Simulation summary

crystal, system, functional, remark, quadrupole coupling C_Q of ⁶⁷Zn [MHz], field-gradient asymmetry η
a-InGaZnO4, "Zn atom (bonded to 4 O; 2.31 Å from the defect) at interstitial H (charge +1; as a hydroxyl; nearest metals Zn at 2.3 Å, Zn at 2.5 Å, In at 2.5 Å, In at 2.6 Å and In at 2.8 Å)", r²SCAN, such values missed their lab check; a learned potential made the glass, 28.1, 0.13